compound; space group; system; functional; remark; result
loss of one H atom from adsorbed SiHI₂ to the Co/Si-terminated CoSi₂(110) surface, leaving SiI₂* and H*; -; -; harmonic transition-state theory on rev-vdW-DF2; this method missed its lab check on barriers; "log10 of the forward rate constant in s⁻¹ (200 °C) 10.9; log10 of the forward rate constant in s⁻¹ (300 °C) 11.3; log10 of the forward rate constant in s⁻¹ (400 °C) 11.6"
the reaction Ru(chd)* → Ru* + chd* on Al-terminated RuAl(100) precovered with 9.3 Al per nm²; -; 1.07 nm² cell, chd: 1,3-cyclohexadiene; harmonic transition-state theory on r2SCAN+rVV10//rev-vdW-DF2; "the same calculation in rev-vdW-DF2 missed its lab check on clean surfaces' barriers; only an estimate, as no saddle converged"; "log10 of the forward rate constant in s⁻¹ (200 °C) -9.6; log10 of the forward rate constant in s⁻¹ (300 °C) -5.5; log10 of the forward rate constant in s⁻¹ (400 °C) -2.6; log10 of the backward rate constant in s⁻¹ (300 °C, per site at unit coverages) 2.9"
wurtzite ZnO; P63mc; Al on Zn's site next to N on O's site, charge 0; r2SCAN; -; "Bader charge of Zn (mean over 2 atoms 3.8 Å from the defect's centre) 1.27 e; Bader charge of Zn (mean over 2 atoms 4.0 Å from the defect's centre) 1.27 e"
an isolated pair of neutral Li and Nb atoms; -; lowest electronic state found; scalar-relativistic r2SCAN; -; "energy of the next electron configuration found above the lowest (0.1 Å apart) 0.59 eV; energy of the next electron configuration found above the lowest (0.125 Å apart) 0.49 eV; energy of the next electron configuration found above the lowest (0.15 Å apart) 0.35 eV; energy of the next electron configuration found above the lowest (0.2 Å apart) 0.19 eV; energy of the next electron configuration found above the lowest (0.25 Å apart) 0.13 eV; energy of the next electron configuration found above the lowest (0.3 Å apart) 0.03 eV"
zinc-blende GeSi; F-43m; interstitial Al, ordered model, charge +1, no free-carrier scattering, 1e20 defects/cm³; HSE06 (partly with r2SCAN force constants) + T-matrix and Boltzmann transport; "the same calculation in r2SCAN missed its lab check on dopants that give free carriers; from a small supercell, whose images affect the defect strongly; the real, disordered material conducts heat much less well"; "lattice thermal conductivity at 200 K 106 W/(m K); lattice thermal conductivity at 400 K 58.1 W/(m K); lattice thermal conductivity at 600 K 42.0 W/(m K)"
*MoCl₅ → *MoCl₄ + *Cl on Mo(110) predosed with boron to 23.2 atoms nm⁻²; -; slab cell with a surface area of 1.12 nm²; harmonic transition-state theory on rev-vdW-DF2; "this method missed its lab check on clean surfaces' barriers; an adsorbed state may be short-lived; the saddle is mainly another motion than the bond's breaking; further bonds break past the saddle"; log10 of the backward rate constant in s⁻¹ (300 °C, per site at unit coverages) -17.6
near-interfacial V_O defect with one H atom added, a-Al₂O₃ on a-InGaZnO₄; -; z = 1.2 Å into amorphous Al₂O₃, with z = 0 at interface 1; r2SCAN; "one site in one model; includes a wider rearrangement of the stack; a lower structure may be missing; the passivant doesn't stay bonded at the defect; not checked against measurements"; "binding energy (positive if bound) relative to a free H atom (charge +2 before and after) 1.45 eV; binding energy (positive if bound) relative to a free H atom (Fermi level at the VBM of amorphous InGaZnO4) 4.61 eV; binding energy (positive if bound) relative to a free H atom (Fermi level at mid-gap of amorphous InGaZnO4) 3.85 eV; binding energy (positive if bound) relative to a free H atom (Fermi level at the CBM of amorphous InGaZnO4) 3.10 eV"
single Sb atom on freestanding h-BN monolayer with a 21.8° tilt grain boundary of pentagon-heptagon (5-7) pairs containing B-B bonds; -; where the adatom comes to rest from above, 2D periodic sheet model with 96 atoms; r2SCAN+rVV10; the cell has a second, opposite boundary; "highest filled level relative to the vacuum (on the atom's side) -5.04 eV; lowest empty level relative to the vacuum (on the atom's side) -3.26 eV"
amorphous Si₃N₄ slab terminated by NH₂ (4.3 nm⁻²) and NH (4.3 nm⁻²); -; Ga atom (bonded to 3 C, and to N of the surface) of intact adsorbed GaEt3, adsorbate coverage of 0.86 per nm²; PBEsol ΔSCF on r2SCAN+rVV10 geometries; "its lab check passed, but had no case like this; one small patch, and a learned potential made the glass; the surface is metastable, as it has a lower form; its calibration, in a metal, may not carry over"; core-level Ga 2p3/2 binding energy (from the vacuum level of the adsorbate-free surface, calibrated to one measured line) 1119.93 eV
bare amorphous InGaZnO₄ substrate; -; "C atom (in C5HF6O2; bonded to 3 F and C; one of 2 alike) of reacted hexafluoroacetylacetone (enol) (split into C5HF6O2 (on In and Zn) and H (on O)), adsorbate coverage of 0.86 per nm²"; r2SCAN ΔSCF on r2SCAN+rVV10 geometries; "not checked against measurements; one small patch, and a learned potential made the glass; other products may be lower"; initial-state part of the C 1s shift (relative to C bonded to 3 F and C in gaseous Hhfac, 1.32, 1.34, 1.35 and 1.54 Å from its heavy neighbours) 0.46 eV
a regular Zn-O bond near the interface of amorphous Al2O3 on amorphous InGa3Zn2O8; -; 0.5 Å into the amorphous InGa3Zn2O8 from interface 2, total charge 0, reaction: among the atoms of Zn-O + H2O, a step that breaks O-Al, Al-O and O-H and forms In-O, O-Al and O-H; r2SCAN; "one path at one site in one model; a more direct path may be much lower; only H's modes are counted, with one too many at the saddle; not checked against measurements"; "zero-point correction to the forward barrier (with hydrogen) -0.095 eV; zero-point correction to the forward barrier (with deuterium) -0.067 eV; zero-point correction to the reverse barrier (with hydrogen) -0.094 eV; zero-point correction to the reverse barrier (with deuterium) -0.067 eV; zero-point correction to the reaction energy (with hydrogen) -0.001 eV; zero-point correction to the reaction energy (with deuterium) -0.001 eV"
α-quartz silicon(IV) oxide; P3₂21, No. 154; B-F pair (B_{Si}–Fᵢ), ground-state configuration in each charge state; HSE06; "the supercell may bias an open shell's anisotropy; not checked against measurements"; "slope of the formation energy with tensile biaxial strain in the (001) plane (charge -1, Fermi level at the valence band top) -15 meV/%; slope of the formation energy with tensile strain under uniaxial stress along [100] (charge -1, Fermi level at the valence band top, minimum over orientations) -23 meV/%; slope of the formation energy with tensile strain under uniaxial stress along [100] (charge -1, Fermi level at the valence band top, maximum over orientations) 3 meV/%"
AbA BcB-stacked WS₂ bilayer at 0° twist; -; with +1% biaxial strain applied, stacking notation starts at the bottom, capitals mark anions; LDA; not checked against measurements; "valence band maximum relative to the vacuum above -5.454 eV; conduction band minimum relative to the vacuum above -4.246 eV"
gas-phase dissociative electron attachment e⁻ + Si(allyl)Cl3 → Si(allyl)Cl2 + Cl⁻; -; -; CCSD(T)//ωB97X-D3(BJ); not checked against measurements; thermochemical threshold energy at 0 K 1.26 eV
θ-Al2O3; C2/m; vacancy of Al, charge -2, spin 1/2, on the Al site with 4 O at a mean 1.77 Å, about Cs symmetry, nucleus: Al with 4 O at 1.75 to 1.77 Å, 4.31 Å from the atom with the most spin, mean of 2 alike; PBEsol on HSE06 geometries; the sign means little, as η is near 1; quadrupole coupling eQVzz/h of ²⁷Al 5.46 MHz
RP-phase Ca₃Hf₂O₇; -; (001) film at 0% biaxial strain, space group Cmc21, the ideal Ruddlesden-Popper cell's axes a ≤ b; r2SCAN+rVV10; not checked against measurements; "mean polar displacement of Hf along a 0.034 Å; mean polar displacement of Hf along b 0.034 Å; mean polar displacement of Hf along c 0.000 Å; ionic polarization from formal charges 12.6 μC/cm²"
bare TiN(100); -; "reaction [C5H9O2]* + MoCl5 → Cl* + [C5H9O2]MoCl4* at a full inhibitor layer of pivalic acid (bound by tBuCOOH → C5H9O2* + ½ H2; 3.9 per nm²), 1.78 nm² cell"; optB88-vdW//r2SCAN+rVV10; "not checked against measurements; from a constrained structure, not a true saddle; the reference layer relaxed to a lower form"; transition-state energy (relative to the separated reactants) 2.42 eV
single Na atom inserted into an amorphous SiCN:H network with 39 at.% H; -; charge q = +1, average of all cells; r2SCAN; "not checked against measurements; the glass is a bond-switching model"; barrier to migrate 10 Å from its lowest site 0.85 eV
gaseous InBr2⁻; -; singlet, anion of: indium dibromide; ωB97X-D3(BJ); -; zero-point energy 0.025 eV
4H-carborundum; P6₃mc, No. 186; substitutional Mo impurity at the C site (MoC), 4H structure, Mo relaxed to an interstitial-like position next to the vacant hexagonal carbon site, defect charge +2; r2SCAN; -; displacement of Mo from the lattice site 1.54 Å
H₃O⁺-promoted hydrolysis of the Si–N bond of the Si3N4 model cluster Si(NH₂)₂F-NHSiH₃ in water; -; associative pathway, 6 additional explicit waters, etchant concentration 1 mol/L; PBE0-D3(BJ)/SMD//B3LYP-D4; "this method missed its lab check; probably overstates the barrier, as another protonated group would leave first; ωB97M-V's Si-N barriers are far below those from measured etch rates"; "Gibbs energy barrier at 25 °C (largest rise from the reactants or any minimum reached first) 29.0 kJ/mol; log10 of the Eyring rate per bond in s⁻¹ (25 °C, 1 mol/L of etchant) 7.7"
HCl attack on a WO₂(OH)-OWO₂OH cluster representing WO₃ with W–O bond rupture in aqueous medium; -; reactants plus 3 explicit H2O, preformed etchant complex conc. 1 M, incoming group attaches to the metal first; ωB97M-V/C-PCM//B3LYP-D4; "this method missed its lab check; the change with temperature is unreliable; rough, as its top isn't a saddle; the metal has fewer neighbors than in many solids, so may react far more easily than its film; the metal may hold too few waters; ωB97M-V's barriers on metals are below measured ones; forms with a further bridge, which can be much lower, were left out"; log10 of the Eyring rate per bond in s⁻¹ (80 °C, 1 mol/L of preassociated etchant) 3.8
gallium mononitride; -; substitutional Co impurity at the Ga site (CoGa), μ_tot(q = 0) = 4 μB, μ_tot(q = -1) = 3 μB; HSE06; such values missed their lab check; "relaxation energy (charge 0, from the geometry of charge -1) 0.51 eV; Huang Rhys factor (charge 0, from the geometry of charge -1) 7.3; effective phonon energy (charge 0, along the 0/-1 configuration coordinate) 64 meV; relaxation energy (charge -1, from the geometry of charge 0) 0.51 eV; Huang Rhys factor (charge -1, from the geometry of charge 0) 7.4; effective phonon energy (charge -1, along the 0/-1 configuration coordinate) 62 meV"
Mg/Hf co-substituted wurtzite AlN with cation-site fractions of 8.33% Mg and 8.33% Hf; -; zero external stress, random alloy modelled by one Al₄₀Mg₄Hf₄N₄₈ SQS; PBEsol; -; longitudinal sound speed along c at open circuit 8.85 km/s